Simulation summary

Al2GeS [I-42d, no. 122], -1.5% biaxial strain in the (110) plane, other dimensions held by LDA => softest optical mode frequency at q = 0 (negative if unstable) 86.43 cm-1